With LDA+U, we obtain for the (11-20) surface of PtTbP (P-6m2, no. 187) (4.1 Å thin film) a net magnetic moment of 2.04 μB per atom. Calculations on a neutral native tellurium interstitial (Te_i) in CsCl-type BaTe (supercell size: 32 atoms) with HSE06 yield a calculated widest gap near the Fermi level of 1.065 eV and a calculated gap between filled and empty levels of 1.065 eV. With MS-PBEl, we obtain for Ti3Sb (I4/mcm, no. 140) a density of states within about 0.4 eV of the Fermi level of 1.002 states/eV per atom. With r2SCAN, we obtain for an antimony atom occupying a germanium lattice site (Sb_Ge) in Ni3PtGeSi3 (R3, no. 146) (1 in every 4 substituted) a mean distance from the doped site to its 13 nearest neighbours of 2.996 Å and a change in volume per atom of 6.332 %. Calculations on Zr3ScN4 (Pm-3m, no. 221) with LAK yield a density of states within about 0.4 eV of the Fermi level of 0.299 states/eV per atom. Calculations on a nanosheet of CdAg2P2S6 (C2/c, no. 15) (2-layer stack) with rVV10 yield a mean electron effective mass of 0.19 electron masses. Calculations on an antimony atom occupying a bismuth lattice site (Sb_Bi) in Sr2ZnPBi (P-1, no. 2) (1 in every 6 substituted) with r2SCAN yield a lattice constant a of 4.488 Å, a lattice constant b of 7.639 Å, a lattice constant c of 9.445 Å, a mean distance from the doped site to its 2 nearest neighbours of 2.662 Å and a change in volume per atom of -0.525 %. Calculations on Sn substituting for Ti (next to 6 N) in TiMoCN (P-3m1) (1 in 8) with r2SCAN yield a density of states within about 0.4 eV of the Fermi level of 0.418 states/eV per atom. Calculations on Ga4Ca3Si2 (C2/m, no. 12) with PBEsol yield a density of states within about 0.2 eV of the Fermi level of 0.307 states/eV per atom, a shear modulus (Hill average) of 43.99 GPa, a Young's modulus (Hill average) of 105.5 GPa, a Poisson's ratio (Hill average) of 0.199, a longitudinal speed of sound in a polycrystal of 5.451 km/s and a transverse speed of sound in a polycrystal of 3.343 km/s. With PET-OMat-S (machine-learned potential), we obtain for Sn2Au2Pd (C2/c, no. 15) a shear modulus (Hill average) of 17.13 GPa, a Young's modulus (Hill average) of 48.34 GPa, a Poisson's ratio (Hill average) of 0.411, a longitudinal speed of sound in a polycrystal of 3.082 km/s, a transverse speed of sound in a polycrystal of 1.198 km/s and an elastic Debye temperature of 147.7 K. With PBEsol, we obtain for Ga2W3Nb3 (R32, no. 155) a density of states within about 0.4 eV of the Fermi level of 0.924 states/eV per atom and an energy of mixing from W3Ga and Nb3Ga in the Pm-3n structure of -1.354 meV/atom. Calculations on the (1 1 0) surface of PdRhSc2 (P4/mmm, no. 123) (11.3 Å thin film) with WC yield a work function of 3.86 eV. Calculations on the (0 1 0) surface of NaO (Immm, no. 71) (14.5 Å thin film) with HSE06 yield a calculated smallest direct gap of 3.009 eV. Calculations on a neutral rubidium monovacancy (V_Rb) in MnRbCl2Br (I4/mcm, no. 140) (40-atom supercell, referenced to the pure elements) with MACE-MPA-0 (machine-learned potential) yield a formation energy of 3.20 eV. Calculations on NbTaAlScO8 (Cm, no. 8) with PBEsol yield an energy of mixing from Al2TaNbO8 and Sc2TaNbO8 in the Cm structure of 28.34 meV/atom. Calculations on the (1 0 0) surface of ordered TlBr0.8I0.2 (C2/m, no. 12) (13.5 Å thin film) with r2SCAN yield an ionization potential of 5.62 eV. With HSE06, we obtain for Na substituting for Ti in C15 TiCo2 (Fd-3m) (1 in 8) (remark: doubtful: it includes the strain energy of another functional's geometry) a substitution energy of 3.04 eV. With rSCAN, we obtain for InGaSbBi (I212121, no. 24) a calculated band gap of 0.00 eV. With LDA, we obtain for a selenium atom occupying a sulfur lattice site (Se_S) (site 2 of 2) in In3ScS6 (R3, no. 146) (1 in every 18 substituted) (remark: doubtful: it includes the strain energy of another functional's geometry) a substitution energy of 0.49 eV. With MS-PBEl, we obtain for the (0 1 0) surface of TaSrF7 (P21/m, no. 11) (10.8 Å thin film) (remark: doubtful: it includes the strain energy of another functional's geometry) a surface energy of 0.17 J/m². With optB88-vdW, we obtain for SnHfS2Te2 (P-3m1, no. 164) (remark: doubtful) a density of states within about 0.4 eV of the Fermi level of 0.243 states/eV per atom. Calculations on a neutral native arsenic interstitial (As_i) in CuPtSrAs2 (P4/nmm, no. 129) (supercell size: 30 atoms) with HSE06 yield a density of states within about 0.4 eV of the Fermi level of 0.232 states/eV per atom. Calculations on Pt3Mg2Si (R-3m, no. 166) with PBEsol yield a lattice constant a of 5.409 Å, a lattice constant c of 11.29 Å, a density of 11.53 g/cm³, a mean distance to the nearest neighbour of 2.568 Å and a mean distance from Mg to its 16 nearest neighbours of 3.053 Å. Calculations on a phosphorus atom occupying a boron lattice site (P_B) (next to 1 B and 2 C) in YB2C (Pbam, no. 55) (1 in every 16 substituted) with r2SCAN+SOC yield a density of states within about 0.4 eV of the Fermi level of 0.211 states/eV per atom. Calculations on a chlorine atom occupying a sulfur lattice site (Cl_S) (site 3 of 5) in Sn3Zr2S5Se5 (P3m1, no. 156) (1 in every 15 substituted) with rVV10 yield a substitution energy of -0.35 eV. Calculations on the (0 0 1) surface of Zn3Ni2Hf2 (C2/m, no. 12) (11.6 Å thin film) with r2SCAN yield a surface energy of 1.70 J/m². With PBEsol, we obtain for the (1 1 0) surface of Zn3Cu2Ta (P4/mmm, no. 123) (6.0 Å thin film) a work function of 4.54 eV. Calculations on MgCuAs (P63mc) with HSEsol yield a calculated band gap of 0.37 eV. With PBEsol, we obtain for BaBiS2F (P4/nmm) a formation energy of -1.81 eV per atom. With PBEsol, we obtain for Zn2Be2Te3S (Cm, no. 8) a density of 5.122 g/cm³, a mean distance to the nearest neighbour of 2.360 Å, a lattice constant a of 13.36 Å, a lattice constant b of 4.010 Å, a lattice constant c of 6.928 Å and a β of the conventional cell of 100.1 °. Calculations on Ga substituting for Pb (8-fold site) in PbZrO3 (Pbam) (1 in 8) with PBEsol yield a substitution energy of 0.86 eV. With HSE06, we obtain for substitutional tin (Sn_Au) in Au (Im-3m, no. 229) (1 in every 54 substituted) a density of states within about 0.4 eV of the Fermi level of 0.268 states/eV per atom.